Computed values

[r2SCAN+rVV10] bare Mo(110) surface, band of the symmetric C-H stretch of CH3 bonded to three Mo (one mode per cell) at the reacting site after the step AlMe2(OiPr) → AlMe(OiPr)* + Me*, A_cell = 1.1 nm² (remark: such values missed their lab check in r2SCAN+rVV10; the product may have lower forms): harmonic wavenumber = 2727 cm-1, anharmonic wavenumber (Morse estimate) = 2584 cm-1, harmonic wavenumber with D in place of H = 1965 cm-1
[rev-vdW-DF2 with spin-orbit coupling] 6-layer MoS2 with AbA BcB CaC AbA CaC AbA stacking, stacking written from the bottom layer up, anion sites capitalized (remark: not checked against measurements): mean electrostatic potential at layer 2's atoms minus layer 1's (from the bottom) = -53.0 mV, mean electrostatic potential at layer 3's atoms minus layer 2's (from the bottom) = -63.2 mV, mean electrostatic potential at layer 4's atoms minus layer 3's (from the bottom) = -61.6 mV, mean electrostatic potential at layer 5's atoms minus layer 4's (from the bottom) = 60.1 mV, mean electrostatic potential at layer 6's atoms minus layer 5's (from the bottom) = -70.2 mV
[GGA-PBEsol] monoclinic HfO2 (P21/c), manganese incorporated on the hafnium sublattice, charge state -2, 5 unpaired electrons: on-site force constant of Mn (softest direction) = 6.3 eV/Å², on-site force constant of Mn (intermediate direction) = 8.3 eV/Å², on-site force constant of Mn (stiffest direction) = 9.3 eV/Å²
[PBEsol on r2SCAN geometries] unpassivated a-Al2O3, one impact of a neutral 25 eV Ar atom, incidence along the surface normal, lateral distance 0.83 Å to the O atom 1.5 Å below the top and 1.21 Å to the Al atom 1.9 Å below the top, slab temperature 0 K, at peak projectile force (remark: not checked against measurements; one trajectory, not a mean; a learned potential made the glass): potential energy (relative to the slab at rest and the projectile far away) = 8.16 eV
[HSE06 hybrid DFT] baddeleyite (ZrO2), lithium incorporated on the zirconium sublattice, charge -2, spin 1/2, about C1 symmetry, nucleus: Li with 5 O at 1.93 to 2.29 Å, part of the defect, 2.18 Å from the atom with the most spin (remark: this charge is never the stable one): isotropic ⁷Li hyperfine coupling a = -1.72 MHz, axial ⁷Li hyperfine coupling b (A∥ = a + 2b) = 2.20 MHz, quadrupole coupling eQVzz/h of ⁷Li = -0.08 MHz, net spin on the atom (in its Voronoi cell) = -0.003 electrons
[HSE06 on r2SCAN geometries] amorphous Ga-Zn oxide (Ga:Zn = 5:1), Ga atom (bonded to 4 O; 3.00 Å from the defect) at an O vacancy holding two H (charge 0; as two H on metals; the missing O was bonded to 2 Ga and 1 Zn; nearest metals Ga at 1.7 Å, Ga at 1.9 Å, Zn at 2.0 Å, Ga at 3.0 Å and Ga at 3.2 Å) (remark: such values missed their lab check; a learned potential made the glass): quadrupole coupling C_Q of ⁷¹Ga = 14.6 MHz
[DFT-LDA] perovskite CaTiO3 with 4 Ca replaced by Na and 4 Ti by Ta in a supercell of 8 formula units, single quasirandom supercell, lattice fixed at its zero-stress parameters, P1 symmetry, a ≤ b ≤ c in pseudocubic notation, single-domain state at 0 K (remark: the same calculation in r2SCAN+rVV10 missed its lab check; the perovskite cell's tilts and polarity may come from its cation order; the cell is polar, so this may be a frozen ferroelectric's response; r2SCAN+rVV10 overestimates undoped CaTiO3's permittivity): lowest principal static permittivity = 67.9, middle principal static permittivity = 88.7, highest principal static permittivity = 92.5
[HSE06 on r2SCAN geometries] GaAs (F-43m), germanium on the arsenic sublattice at the Ga-core 90° Shockley partial dislocation, Burgers vector 1/6⟨112⟩, line along ⟨110⟩, glide plane (111), core structure: glide set, with the double-period reconstruction, one defect per 16.0 Å of line (remark: the same calculation in r2SCAN missed its lab check in Si; includes the potential of a charged line, which depends on the cell): binding energy to the dislocation (positive if they attract, Fermi level 0.45 eV above the valence band) = 0.73 eV, binding energy to the dislocation (positive if they attract, Fermi level 1.19 eV above the valence band) = 0.10 eV
[r2SCAN+rVV10] H-terminated Ge(100)-(2×1) (one H per dimer atom), surface Ge atom (bonded to 3 Ge, and to Si of the adsorbate; level with the adsorbate-free surface's top heavy atom) beside the adsorbed product of the step Ge-H* + Si2Cl6 → Ge-Si(SiCl3)Cl2* + HCl (SiCl3 = trichlorosilyl), at a coverage of 0.78/nm² (remark: the product may have lower forms): shortest bond length Ge-Ge = 2.45 Å, longest bond length Ge-Ge = 2.51 Å, bond length Ge-Si (to the adsorbate) = 2.38 Å
[transition-state theory on PBEsol] single Ti atom adsorbed at an A-type, square-microfaceted step of Pd(111) (remark: the same calculation in r2SCAN+rVV10 missed its lab check on barriers; the adatom is metastable, as it's lower once it enters or rearranges the surface): rate per path of hopping along the step's foot (25 °C) = 24 s⁻¹, rate per path of hopping along the step's foot (100 °C) = 4500 s⁻¹, rate per path of hopping along the step's foot (250 °C) = 1.8e+06 s⁻¹, rate per path of hopping along the step's foot (400 °C) = 4.9e+07 s⁻¹
[DD-PBE0 on HSE06 geometries] c-In2O3, tellurium incorporated on the oxygen sublattice, charge +1, spin 1/2, about C1 symmetry, nucleus: O with 4 In at 2.17 to 2.26 Å, 3.51 Å from the atom with the most spin (remark: this charge is never the stable one): isotropic ¹⁷O hyperfine coupling a = -32.4 MHz, axial ¹⁷O hyperfine coupling b (A∥ = a + 2b) = -5.72 MHz, quadrupole coupling eQVzz/h of ¹⁷O = 2.23 MHz, net spin on the atom (in its Voronoi cell) = 0.041 electrons
[r2SCAN with a full core hole] amorphous oxide of In and Zn in the atomic ratio 1:5, O atom (of a hydroxyl; neighbours Zn at 1.97 Å (which has 4 O), Zn at 2.01 Å (4 O), Zn at 2.02 Å (4 O); H at 1.032 Å; 1.03 Å from the defect) at interstitial H (charge +1; as a hydroxyl; nearest metals Zn at 2.3 Å, Zn at 2.3 Å, Zn at 2.6 Å, Zn at 2.6 Å and Zn at 2.7 Å) (remark: such values missed their lab check; a learned potential made the glass): shift of the onset of the O K-edge absorption (relative to the same atom without the defect) = 2.04 eV, shift of the centroid of the O K-edge absorption (relative to the same atom without the defect) = 1.43 eV
[GGA-PBEsol] hydroxylated (101) face of α-cristobalite SiO2 with 4.9 OH nm⁻² present as single silanols, band of the antisymmetric W-F stretch of F bonded to W (the lower in wavenumber of 2 such; one mode per cell) at the reacting site after the step O-SiMe3* + WF6 → O-WF5* + SiMe3F (earlier: SiMe3(NMe2) binds at O-H and loses NMe2 as HNMe2), A_cell = 1.6 nm² (remark: the product may have lower forms): mean length of the stretching bonds = 1.884 Å
[HSE06 ΔSCF on r2SCAN+rVV10 geometries] wurtzite ZnO(10-10) fluorinated to 11.9 F/nm², Cl atom (in Cl3Ti; bonded to Ti, and to 2 Zn of the surface) of reacted TiCl4 (split into Cl3Ti (on F, O and Zn) and Cl (on Zn)), at a coverage of 0.75/nm² (remark: not checked against measurements; the surface is metastable, as it has a lower form; other products may be lower): core-level Cl 2p3/2 binding-energy shift (relative to Cl bonded to Ti in gaseous TiCl4) = 0.11 eV
[harmonic transition-state theory on RPBE//rev-vdW-DF2] reaction AlCpI2* → AlI2* + (Cp)* on Al-terminated D023-ZrAl3(110): log10 of the forward rate constant in s⁻¹ (200 °C) = 8.2, log10 of the forward rate constant in s⁻¹ (300 °C) = 9.0, log10 of the forward rate constant in s⁻¹ (400 °C) = 9.5, log10 of the backward rate constant in s⁻¹ (300 °C, per site at unit coverages) = 5.6, log10 of the reaction probability per collision from the gas (300 °C) = -0.2
[ωB97M-V/SMD//B3LYP-D4 with no outer waters] [Mn(C2H3O2)(OH)(H2O)4](aq), distorted octahedral, sextet, ligand bound by 1 carboxyl O; ligand, in any protonation state: acetate: HOMO energy = -8.760 eV, LUMO energy (may be a diffuse state) = 0.595 eV, continuum solvation energy = -132.2 kJ/mol, dipole moment = 7.48 D
[RPBE] Pd migration along the fcc Rh Σ11 (113)[1-10] symmetric tilt GB (remark: the same calculation in r2SCAN missed its lab check): migration barrier of the pair of substitutional Pd and a vacancy on Rh sites (along [1-10]) = 0.93 eV, migration barrier of the pair of substitutional Pd and a vacancy on Rh sites (along [33-2]) = 1.77 eV
[r2SCAN+rVV10] tetragonal (P42/nmc) HfO2 with Y on 3.12% of the cation sites and F on 1.56% of the anion sites, stress-free, one quasi-random Hf31YO63F cell: effective coordination number of Hf = 6.6, mean bond length of Hf = 2.137 Å, mean bond length of O = 2.140 Å
[HSE06 hybrid DFT] Zn4SeS3 (P-43m), P on S's site, an ordered alloy, with the pure elements as reservoirs (remark: not checked against measurements): formation energy with Fermi level in mid gap = 2.03 eV, most stable charge with Fermi level in mid gap = -1 e, formation energy with Fermi level at valence band top (charge 0) = 2.79 eV, formation energy with Fermi level at valence band top (charge -1) = 3.55 eV
[HSE06 hybrid DFT] Si_2O≡Si• dangling bond with added SH, near the Al2O3/Si(001) interface, 0.6 Å into the silicon from its lower (001) interface with Al2O3 (interface 2) (remark: one site in one model; the passivant also bonds to other atoms): net spin moment (charge state 0) = 0.00 μB
[DD-r2SCAN] ZrSiO4 (I41/amd), La on Zr's site, net spin 1 μB at charge 0 and 0 μB at charge -1: transition level above valence band (0/-1) = 1.10 eV, transition level below conduction band (0/-1) = 6.58 eV
[LC-ωPBE-D3(BJ)/SMD//B3LYP-D4] the aqueous cleavage of the Si-Ge bond of SiH2(GeH3)-GeH3 (a cluster model of SiGe) by HF, 6 further explicit waters, etchant at 1 mol/L, associative path (remark: this method missed its lab check): Gibbs energy of the reactant complex relative to the separated reactants (25 °C) = 27.0 kJ/mol, Gibbs energy of the first transition state relative to the separated reactants (Si-F forms, 25 °C) = 75.3 kJ/mol, Gibbs energy of the first intermediate relative to the separated reactants (adduct, 25 °C) = 73.3 kJ/mol, Gibbs energy of the second intermediate relative to the separated reactants (with the bond broken and a new group on the center, 25 °C) = 110.6 kJ/mol, Gibbs energy of the product complex relative to the separated reactants (25 °C) = -19.8 kJ/mol
[r2SCAN+rVV10//rev-vdW-DF2] CH3C(CH2)NH2* on Al/Cu-terminated η2-CuAl(001), Miller indices in the b < c < a setting (remark: the same calculation in rev-vdW-DF2 missed its lab check): adsorption energy (negative if bound) = -2.05 eV, formation energy (against CH4(g), NH3(g) and H2(g)) = 1.59 eV
[r2SCAN meta-GGA] Ti2N (P42/mnm), one Ar atom captured by the Ti monovacancy, 4 N and 5 Ti around the argon atom (remark: rough, from a coarse k-mesh): relaxation volume = 7.2 Å³
[r2SCAN on HSE06 geometries] wurtzite AlN, titanium incorporated on the aluminum sublattice next to magnesium incorporated on the aluminum sublattice, charge +1, spin 1/2, about Cs symmetry, nucleus: Ti with 4 N at 1.88 to 1.93 Å, part of the defect, 4.99 Å from the atom with the most spin: net spin on the atom (in its Voronoi cell) = 0.002 electrons
[PBEsol on HSE06 geometries] wurtzite GaN (P63mc), manganese incorporated on the gallium sublattice next to cadmium incorporated on the gallium sublattice, charge +1, spin 1, about Cs symmetry, nucleus: Ga with 4 N at 1.88 to 2.05 Å, 3.26 Å from the atom with the most spin, mean of 2 alike (remark: the isotropic part lacks core polarization): isotropic ⁶⁹Ga hyperfine coupling a = 23.2 MHz, axial ⁶⁹Ga hyperfine coupling b (A∥ = a + 2b) = 2.07 MHz
[DD-PBE0 on HSE06 geometries] β-Ga2O3 (C2/m), Li on Ga's site next to Ti on Ga's site, charge 0, spin 1/2, on the Ga site with 4 O at a mean 1.84 Å and the Ga site with 6 O at a mean 2.00 Å, about C1 symmetry, nucleus: Ti with 6 O at 1.75 to 2.21 Å, part of the defect, 4.52 Å from the atom with the most spin (remark: not checked against measurements): quadrupole coupling eQVzz/h of ⁴⁷Ti = -36.1 MHz
[r2SCAN meta-GGA] Pt2Si (I4/mmm), freestanding NW (wire axis ∥ [100], D = 0.63 nm), modeled as a periodic Pt5Si3 cell of 8 atoms (remark: partly reconstructed from the ideal cut): computed band gap = 0.05 eV
[LAK with a full core hole on r2SCAN geometries] amorphous oxide of In and Zn in the atomic ratio 1:2, O atom (of a hydroxyl; neighbours Zn at 2.04 Å (which has 4 O), In at 2.16 Å (6 O), Zn at 2.20 Å (5 O); H at 0.974 Å; 0.97 Å from the defect) at interstitial H (charge +1; as a hydroxyl; nearest metals Zn at 2.4 Å, Zn at 2.5 Å, Zn at 2.5 Å, In at 2.6 Å and Zn at 2.6 Å), broadening = 1 eV, energy calibrated to expt. ZnO peak (remark: such values missed their lab check; a learned potential made the glass): onset of the O K-edge absorption (where the cross-section reaches 0.25 Mb) = 533.73 eV, centroid of the O K-edge absorption (over 528 to 548 eV) = 539.40 eV, peak energy of the O K-edge absorption (1st of 2 peaks) = 535.8 eV, peak energy of the O K-edge absorption (2nd of 2 peaks) = 541.4 eV
[rev-vdW-DF2] reaction Pt(CH3)3(Cp)* → Pt(CH3)2(Cp)* + CH3* on Si-terminated PtSi(011) (axes b < a < c) precovered with 17.7 Pt per nm², lateral cell area: 1.58 nm² (remark: the barrier may be far too high, as the path may not begin at the reactant's lowest pose): Pt-C distance in the transition state (breaking bond) = 2.21 Å, magnitude of the transition state's imaginary frequency (rigid slab) = 306 cm-1, net Bader charge on the adsorbate in the transition state = 0.28 e, zero-point correction to the forward barrier = -0.11 eV
[r2SCAN on HSE06 geometries] sinoite (Si2N2O), carbon incorporated on the nitrogen sublattice next to carbon incorporated on the nitrogen sublattice, charge -1, spin 1/2, about C1 symmetry, nucleus: Si with 1 O at 1.64 Å, 1 N at 1.75 Å and 2 C at 1.75 to 1.80 Å, 1.8 Å from the atom with the most spin: net spin on the atom (in its Voronoi cell) = -0.007 electrons
[LC-ωPBE-D3(BJ)/SMD//B3LYP-D4 with no outer waters] the aqueous equilibrium [Bi(NH3)2(H2O)6]³⁺ + NH3 ⇌ [Bi(NH3)3(H2O)5]³⁺ + H2O (remark: the same calculation in ωB97M-V/SMD missed its lab check; the method's mean absolute error on like measurements is 10.4 log units): log10 of the binding constant at 25 °C = 5.1